hexagonal FeGa₂Al₆ [P6̄2m] by r2SCAN -> volumetric mass density 4.278 g/cm3, average nearest-neighbor distance 2.511 Å, unit-cell parameter a 7.006 Å, lattice parameter c 3.262 Å, ⟨dNN⟩ (Fe site, 9-fold coordination) 2.461 Å
trigonal Ga₂B₂N₃As [P3m1], pressure: 2 GPa by LDA -> average volume per atom 11.4 Å3/atom
hexagonal KSnAs [P6₃mc], (101̄0) plane strained biaxially by +1% by GW (G0W0 from PBEsol) -> calculated lowest direct bandgap 0.505 eV
rhombohedral As₂SSe₂ [R3̄m] by r2SCAN+D3(BJ) -> E_form -0.12 eV per atom
cubic FeGa [Pm3̄m] by GAM -> magnetic moment 1.12 Bohr magnetons per atom
cubic HgIn₇ [Fm3̄m] by SevenNet-l3i5 (machine-learned potential) -> E_form 0.01 eV per atom
orthorhombic RbTlAg₂Te₂ [Pmma], P2/m chemical order, 50% hetero-pairs by PBEsol (remark: doubtful: a label or description may not fit the structure that was computed) -> total energy minus that of the P3̄m1 configuration in which 25% of pairs are unlike 17.69 meV atom⁻¹
hexagonal La₂PdAs₂ [P6₃/mmc], (0001) biaxial strain, ε∥ = +3%, ε⊥ = 0 by r2SCAN -> average nearest-neighbor distance 2.950 Å, min. La–1NN distance 3.173 Å, distance from La to its farthest first-shell neighbor 3.288 Å
LiAgPbSe2 [P2/c] by PBEsol -> calculated lowest direct bandgap 1.229 eV
In3AlN2As2 [Pmm2] by HSE06 -> calculated band gap 0.00 eV
Mn2AlIn [P4/mmm] by PBEsol -> magnetic moment 1.27 Bohr magnetons per atom
monoclinic S₂As₂O₉ [P2₁/c], pressure: 1 GPa by r2SCAN+D3(BJ)+SOC -> hole effective mass (harmonic mean over directions) 2.269 m_e
rhombohedral Na₂HgMnCl₆ [R3] by HSE06 -> magnetic moment 0.50 Bohr magnetons per atom
InSe, 2D sheet, uniaxial Δa/a0 = -0.8%, with a the shortest lattice vector by PBE0@PBE -> ionization potential (IP) 6.76 eV
SrTa2O6 [P4/mmm] by TPSS (remark: doubtful) -> hole effective mass (harmonic mean over directions) 1.431 m_e
tetragonal Ag₂HgGeS₄ [I4̄2m] by vdW-DF -> average volume per atom 25.3 Å3/atom
rhombohedral In₄GaAs₄Sb [R3m] by r2SCAN -> E_form -0.36 eV per atom
hexagonal NaLiB₂C₂ [P6̄m2], +3% [0001] uniaxial strain, lateral dimensions fixed by HSE06@PBE -> calculated lowest direct bandgap 1.680 eV
Ti4O5 [I4/m], +2% uniaxial strain along [001] by PET-OMAD-S (machine-learned potential) -> energy relative to the unstrained structure 5.154 meV atom⁻¹, axial stress under uniaxial loading (tensile positive) 8.183 GPa
monoclinic ordered Mg₀.₅Cd₀.₅Te [Cm], Cm chemical order, 54% hetero-pairs by r2SCAN -> average volume per atom 34.5 Å3/atom
orthorhombic Ca₂Ga₂O₅ [Ima2], (001) biaxial strain, ε∥ = +2%, ε⊥ = 0 by PBEsol -> conduction-band effective mass 0.29 m_e
tetragonal Fe₂PtNi₃ [P4/mmm], (001) plane strained biaxially by -1.6% by PBEsol -> calculated band gap 0.00 eV
orthorhombic NiAl₃ [Pmmm], (010) biaxial strain, ε∥ = -2.4%, ε⊥ = 0 by v2-sregTM -> density of states within about 0.2 eV of the Fermi energy 0.402 states/eV per atom, average Fermi velocity 7.161 10⁵ m/s
tetragonal RbKCu₂C₄ [P4̄m2] by PBEsol -> average volume per atom 23.1 Å3/atom
tetragonal CsMg₂Cd₂As₃ [P4mm] by v2-sregTM -> hole effective mass (harmonic mean over directions) 0.419 m_e
triclinic C₇H₅Br₂NO₂ [P1̄], -1% [010] uniaxial strain by r2SCAN+rVV10 -> hole effective mass (harmonic mean over directions) 2.638 m_e, energy relative to the unstrained structure 0.142 meV atom⁻¹, axial stress under uniaxial loading (tensile positive) -0.380 GPa
tetragonal Ti₄TaAl₅ [P4/mmm] by r2SCAN+rVV10 -> density of states within about 0.2 eV of the Fermi energy 0.718 states/eV per atom
rhombohedral SiCl₃ [R3̄], [11̄00]–[112̄0] shear strain: +2.25% by HSE06+D3 -> energy relative to the unstrained structure 0.157 meV atom⁻¹, shear stress τ 0.076 GPa
tetragonal CsTlRuBr₆ [I4̄m2] by N12 -> density of states within about 0.4 eV of the Fermi energy 0.491 states/eV per atom, spin polarisation in the vicinity of the Fermi level -79.66 %, highest spin moment of any atom 1.352 μB
Zr4Ir3RhPt4Zn4 [P-43m] by PBEsol -> E_form -0.71 eV per atom
trigonal SrGaSiH [P3m1], (101̄0) plane strained biaxially by +1.2% by r2SCAN -> energy relative to the unstrained structure 1.955 meV atom⁻¹, average in-plane stress (σxx + σyy)/2 (tensile > 0) 1.396 GPa
ScIn3AlN5 [Imm2] by PBEsol (remark: without LO-TO splitting) -> highest-frequency Γ mode without LO–TO splitting 652 cm^-1